{"formula": "Ag3Sn", "sg": "P-6m2", "xc": "DFT-r2SCAN", "DOS at E_F with SOC [per eV per atom]": 0.33}
{"formula": "rhombohedral MgPd3Al3", "sg": "R-3m", "xc": "DFT-r2SCAN", "real part of the dielectric constant at a wavelength of 633 nm": -11, "imaginary part of the dielectric function at 633 nm": 4.0}